DFT results

Within DFT (PBEsol), Al1 In1 O4 Sr1 in R3m (on the lattice of CaInAlO4) is found to have a directional harmonic mean hole mass ⟨1/m_h*⟩⁻¹ of 5.896 mₑ.

Within LAK, Al3 As1 P1 Sb1 in P3m1 is found to have a directional harmonic mean hole mass ⟨1/m_h*⟩⁻¹ of 0.271 mₑ.

clinopyroxene magnesium metagermanate in C2/c was studied in rev-vdW-DF2, where its directional harmonic mean hole mass ⟨1/m_h*⟩⁻¹ equals 2.117 mₑ.

Ge3 N8 Sn3 in P-6 was studied in DFT (PBEsol) (remark: doubtful), where its directional harmonic mean hole mass ⟨1/m_h*⟩⁻¹ equals 1.800 mₑ.

Within DFT (PBE), Mg4 O8 Si1 Sn1 in P2/m (at 6 GPa) is found to have a directional harmonic mean hole mass ⟨1/m_h*⟩⁻¹ of 1.761 mₑ.

A sheet of gallium(II) selenide was studied in DFT (PBEsol) (remark: doubtful), where its directional harmonic mean hole mass ⟨1/m_h*⟩⁻¹ equals 3.196 mₑ.

O6 Pb1 Sr2 Ti1 in P4mm (+3% shear strain between [110] and [001]) was studied in mBJ, where its directional harmonic mean hole mass ⟨1/m_h*⟩⁻¹ equals 1.504 mₑ.

Ti3N2O3 in Cm was studied in r2SCAN meta-GGA (remark: doubtful), where its directional harmonic mean hole mass ⟨1/m_h*⟩⁻¹ equals 1.060 mₑ.

Al3 Ga3 N8 Y2 in Pm (on the lattice of In2Ga3Al3N8) was studied in DFT (PBE), where its directional harmonic mean hole mass ⟨1/m_h*⟩⁻¹ equals 0.742 mₑ.

Within r2SCAN meta-GGA, Hf1 O6 Pb2 Sn1 in P4/mmm (on the lattice of Pb2TiSnO6) is found to have a directional harmonic mean hole mass ⟨1/m_h*⟩⁻¹ of 0.497 mₑ.

Within DFT (PBEsol), RbBaI3 in Pnma (on the lattice of RbPbI3) (remark: doubtful) is found to have a directional harmonic mean hole mass ⟨1/m_h*⟩⁻¹ of 1.132 mₑ.

Within DFT (PBEsol), SnGe3Se2S2 in Pm (+3% biaxial strain in the (001) plane) is found to have a directional harmonic mean hole mass ⟨1/m_h*⟩⁻¹ of 0.664 mₑ.

orthorhombic silicon diselenide (+1.5% biaxial strain in the (100) plane) was studied in rev-vdW-DF2, where its directional harmonic mean hole mass ⟨1/m_h*⟩⁻¹ equals 1.221 mₑ, its strain energy per atom equals 1.990 meV/atom and its average of the two in-plane principal stresses (tension taken as positive) equals 0.829 GPa.

Measurements on unstrained InP (F-43m) find a hole mass of 0.56 m_e (300 K). Within PBE+D3(BJ), indium(III) phosphide (+2% uniaxial strain along [111], other dimensions held) is found to have a directional harmonic mean hole mass ⟨1/m_h*⟩⁻¹ of 0.090 mₑ, a strain energy per atom of 3.818 meV/atom and an axial stress under uniaxial loading (tensile positive) of 2.341 GPa.

Hf1 O8 Si1 Sn2 in Cmm2 (-0.75% uniaxial strain along [010]) was studied in DFT-LDA, where its directional harmonic mean hole mass ⟨1/m_h*⟩⁻¹ equals 1.673 mₑ.

Cr1 Fe3 O6 in R3 was studied in DFT (PBEsol) (remark: doubtful: the gap is so narrow that the bands may be inverted), where its directional harmonic mean hole mass ⟨1/m_h*⟩⁻¹ equals 1.824 mₑ.

Pb4SSe2Te in Pm was studied in rev-vdW-DF2, where its directional harmonic mean hole mass ⟨1/m_h*⟩⁻¹ equals 0.234 mₑ.

Within DFT (PBEsol), Ag2 Nb1 O6 Ta1 in R3 (+1.6% biaxial strain in the (11-20) plane) (remark: doubtful) is found to have a directional harmonic mean hole mass ⟨1/m_h*⟩⁻¹ of 1.692 mₑ.

HfPbSi4N8 in Pm was studied in DFT (PBEsol) (remark: doubtful), where its directional harmonic mean hole mass ⟨1/m_h*⟩⁻¹ equals 1.444 mₑ.

Within AM05, Ge1 Mg2 O6 Si1 in Cm is found to have a directional harmonic mean hole mass ⟨1/m_h*⟩⁻¹ of 2.886 mₑ.

Within DFT (PBE), Al1 In2 N4 Sc1 in P4mm (+2.4% uniaxial strain along [110]) (remark: doubtful) is found to have a directional harmonic mean hole mass ⟨1/m_h*⟩⁻¹ of 0.699 mₑ.

Ge1 O8 Sn1 Ti2 in P3 (at 1.5 GPa) was studied in PBEsol+U (remark: doubtful), where its directional harmonic mean hole mass ⟨1/m_h*⟩⁻¹ equals 3.157 mₑ.

Within DFT (PBEsol), Hf1 O8 Si3 in Fmm2 (remark: doubtful) is found to have a directional harmonic mean hole mass ⟨1/m_h*⟩⁻¹ of 1.861 mₑ.

Ga6 In2 Se7 Te1 in P3m1 was studied in r²SCAN+rVV10, where its directional harmonic mean hole mass ⟨1/m_h*⟩⁻¹ equals 0.223 mₑ.